DFT-r2SCAN gives Al<sub>4</sub>InFeSc [P4/mmm] a largest atomic moment of 1.65 μB, a magnetisation of 0.00 T, a size of the spin polarisation at Fermi level of 0.0 % and a lead of parallel spins over the best other order of -112 meV per magnetic atom.
r²SCAN+rVV10 predicts that CoSiO<sub>6</sub>H<sub>6</sub> [P1] has a largest atomic moment of 2.59 μB and a magnetisation of 0.00 T.